First-principles data

## 1 ML H(fcc)/Ru(0001), reaction BuSH → SH* + C4H9* (BuSH = butanethiol), supercell area 1.01 nm², p<sub>gas</sub> = 10 Pa
transition-state theory on optB88-vdW//r2SCAN+rVV10 results
remark: r2SCAN+rVV10 missed its lab check on sticking probabilities; the product can fall back, so it assumes a further step that takes 1 s; with estimated vibrations
log10 of the net rate per site in s⁻¹ at 150 °C, ignoring competing reactions: -15.7
log10 of the net rate per site in s⁻¹ at 250 °C, ignoring competing reactions: -15.3
log10 of the net rate per site in s⁻¹ at 350 °C, ignoring competing reactions: -15.1
log10 of the net rate per site in s⁻¹ at 450 °C, ignoring competing reactions: -14.9

## amorphous Al2O3 with 7.2 OH per nm², reaction [C5H7O2]* + Mo(NtBu)2(NMe2)2 → NMe2* + [C5H7O2]Mo(NtBu)2(NMe2) (Mo(NtBu)2(NMe2)2 = bis(tert-butylimido)bis(dimethylamido)molybdenum) at a full inhibitor layer of acetylacetone (enol) (bound by Hacac + OH* → C5H7O2* + H2O; 3.6 per nm²), 1.11 nm² cell, gas at 10 Pa
transition-state theory on HSE06-D3(BJ)//r2SCAN+rVV10 results
remark: not checked against measurements; a lower path may exist; crowded by its periodic images; from a constrained structure, not a true saddle; one patch of a glass that a learned potential made; the final products' energy is unknown; the slab has a lower form; with estimated vibrations
log10 of the net rate per site in s⁻¹ at 150 °C, ignoring competing reactions: -74.4
log10 of the net rate per site in s⁻¹ at 250 °C, ignoring competing reactions: -61.3
log10 of the net rate per site in s⁻¹ at 350 °C, ignoring competing reactions: -52.3

## amorphous SiO2 with 4.1 OH per nm², reaction O-[C3H9Si]* + RuCp2 → O-Ru(C5H5)* + [C3H9Si]C5H5 (RuCp2 = bis(cyclopentadienyl)ruthenium) at a full inhibitor layer of (dimethylamino)trimethylsilane (bound by SiMe3(NMe2) + H* → SiC3H9* + C2H7N; 2.8 per nm²), 1.45 nm² cell, gas at 10 Pa
transition-state theory on optB88-vdW//r2SCAN+rVV10 results
remark: not checked against measurements; a higher saddle may lie on the way; one patch of a glass that a learned potential made; the slab has a lower form; with estimated vibrations
log10 of the net rate per site in s⁻¹ at 150 °C, ignoring competing reactions: -39.7
log10 of the net rate per site in s⁻¹ at 250 °C, ignoring competing reactions: -32.2
log10 of the net rate per site in s⁻¹ at 350 °C, ignoring competing reactions: -27.2

## Mo(110) (clean surface), reaction Mo(CO)6 → Mo(CO)5* + CO* at a full inhibitor layer of trimethoxy(propyl)silane (bound by Si(nPr)(OMe)3 → SiC5H13O2* + CH2O* + ½ H2; 2.0 per nm²), less one molecule per cell,, supercell area 1.54 nm², p<sub>gas</sub> = 10 Pa
transition-state theory on r2SCAN+rVV10 results
remark: not checked against measurements; from a constrained structure, not a true saddle; the inhibitors move aside, over an unknown barrier; with estimated vibrations
log10 of the net rate per site in s⁻¹ at 150 °C, ignoring competing reactions: 4.2
log10 of the net rate per site in s⁻¹ at 250 °C, ignoring competing reactions: 4.1
log10 of the net rate per site in s⁻¹ at 350 °C, ignoring competing reactions: 4.1

## Cu(111) (clean surface), reaction HfCp(NMe2)3 → C11H22HfN3* + H* (by C-H scission; HfCp(NMe2)3 = (cyclopentadienyl)tris(dimethylamido)hafnium) at a full inhibitor layer of trichloro(propyl)silane (bound by Si(nPr)Cl3 → SiC3H7Cl2* + Cl*; 2.0 per nm²), less one molecule per cell,, supercell area 1.48 nm², p<sub>gas</sub> = 10 Pa
transition-state theory on optB88-vdW//r2SCAN+rVV10 results
remark: not checked against measurements; an unconfirmed saddle; assumes that the H is carried off; the inhibitors move aside, over an unknown barrier; with estimated vibrations
log10 of the net rate per site in s⁻¹ at 150 °C, ignoring competing reactions: 4.1
log10 of the net rate per site in s⁻¹ at 250 °C, ignoring competing reactions: 4.1
log10 of the net rate per site in s⁻¹ at 350 °C, ignoring competing reactions: 4.0

## amorphous HfO<sub>2</sub> with 6.7 OH per 100 Å² of surface, reaction HfCl4 → HfCl3* + Cl* at a full inhibitor layer of bis(dimethylamino)dimethylsilane (bound by SiMe2(NMe2)2 + H* → SiC4H12N* + C2H7N; 1.7 per nm²), less one molecule per cell,, supercell area 1.19 nm², p<sub>gas</sub> = 10 Pa
transition-state theory on r2SCAN+rVV10 results
remark: not checked against measurements; one patch of a glass that a learned potential made; the product can fall back, so it assumes a further step that takes 1 s; with estimated vibrations
log10 of the net rate per site in s⁻¹ at 150 °C, ignoring competing reactions: -0.3
log10 of the net rate per site in s⁻¹ at 250 °C, ignoring competing reactions: -0.1
log10 of the net rate per site in s⁻¹ at 350 °C, ignoring competing reactions: 0.1

## a-Si<sub>3</sub>N<sub>4</sub> slab terminated by NH<sub>2</sub> (4.3 nm⁻²) and NH (4.3 nm⁻²), reaction [C5HF6O2]* + HfCl4 → Cl* + [C5HF6O2]HfCl3 at a full inhibitor layer of hexafluoroacetylacetone (enol) (bound by Hhfac + NH2* → C5HO2F6* + NH3; 1.7 per nm²), supercell area 1.16 nm², p<sub>gas</sub> = 10 Pa
transition-state theory on rev-vdW-DF2//r2SCAN+rVV10 results
remark: not checked against measurements; its edge-sharing tetrahedra may be unusually reactive; one patch of a glass that a learned potential made; the slab has a lower form; with estimated vibrations
log10 of the net rate per site in s⁻¹ at 150 °C, ignoring competing reactions: -13.7
log10 of the net rate per site in s⁻¹ at 250 °C, ignoring competing reactions: -11.3
log10 of the net rate per site in s⁻¹ at 350 °C, ignoring competing reactions: -9.6

## W(110) (clean surface), reaction AlMe3 → AlMe2* + Me* (AlMe3 = trimethylaluminium) at a full inhibitor layer of butanethiol (bound by BuSH → C4H9* + S* + ½ H2; 2.7 per nm²), supercell area 1.48 nm², p<sub>gas</sub> = 10 Pa
transition-state theory on optB88-vdW//r2SCAN+rVV10 results
remark: not checked against measurements; from a constrained structure, not a true saddle; the inhibitors move aside, over an unknown barrier; the product can fall back, so it assumes a further step that takes 1 s; the top may be a constrained point on the way into the layer; with estimated vibrations
log10 of the net rate per site in s⁻¹ at 150 °C, ignoring competing reactions: -3.6
log10 of the net rate per site in s⁻¹ at 250 °C, ignoring competing reactions: -5.8
log10 of the net rate per site in s⁻¹ at 350 °C, ignoring competing reactions: -7.2

## bare TiN(100) surface, reaction [C4H9S]* + Mo(NMe2)4 → NMe2* + [C4H9S]Mo(NMe2)3 (Mo(NMe2)4 = tetrakis(dimethylamido)molybdenum) at a full inhibitor layer of butanethiol (bound by BuSH → C4H9S* + ½ H2; 5.6 per nm²), supercell area 1.78 nm², p<sub>gas</sub> = 10 Pa
transition-state theory on rev-vdW-DF2//r2SCAN+rVV10 results
remark: not checked against measurements; from a constrained structure, not a true saddle; its electronic state is in doubt; the final products' energy is unknown; the reference layer relaxed to a lower form; with estimated vibrations
log10 of the net rate per site in s⁻¹ at 150 °C, ignoring competing reactions: -91.1
log10 of the net rate per site in s⁻¹ at 250 °C, ignoring competing reactions: -75.0
log10 of the net rate per site in s⁻¹ at 350 °C, ignoring competing reactions: -64.0

## amorphous TiO<sub>2</sub> with 4.1 OH per 100 Å² of surface, reaction [C2H5O]* + Ru(EtCp)2 → EtCp* + [C2H5O]Ru(EtCp) (Ru(EtCp)2 = bis(ethylcyclopentadienyl)ruthenium) at a full inhibitor layer of ethanol (bound by EtOH + OH* → C2H5O* + H2O; 4.1 per nm²), less one molecule per cell,, supercell area 1.46 nm², p<sub>gas</sub> = 10 Pa
transition-state theory on HSE06-D3(BJ)//r2SCAN+rVV10 results
remark: not checked against measurements; from a constrained structure, not a true saddle; one patch of a glass that a learned potential made; the constraint may raise the top; the products lie above the transition state; the separated products may be too high; with estimated vibrations
log10 of the net rate per site in s⁻¹ at 150 °C, ignoring competing reactions: -26.8
log10 of the net rate per site in s⁻¹ at 250 °C, ignoring competing reactions: -21.3
log10 of the net rate per site in s⁻¹ at 350 °C, ignoring competing reactions: -17.9